Within r2SCAN+rVV10, the reaction Si-O + HBr → Si-Br + H-O of one molecule with one Si-O bond in H-free amorphous silicon oxycarbide with 9 at.% C (Si$_{42}$C$_{10}$O$_{64}$ model) (at one 1.67 Å bond picked for a low product, with the attacked Si bonded to 4 O, and the leaving O to 2 Si at an angle of 133° to the bond, with the molecule beside it, before it reacts) (remark: the glass is a bond-switching model) is found to have a Bader charge of the attacked Si of 3.26 e, a Bader charge of the leaving O of -1.61 e, a Bader charge of the molecule's Br of -0.30 e and a Bader charge of the transferred H of 0.28 e.